Simulation summary

Calculations on monoclinic NiCo2Se4 [C2/m] with r2SCAN meta-GGA yield a V/N of 16.3 Å3/atom. With r2SCAN meta-GGA, we obtain for a substitutional iron impurity at the palladium site (Fe_Pd) in monoclinic Co3PdNi6 [P21/m] (1 in every 4 substituted) a substitution energy E_sub of -0.51 eV.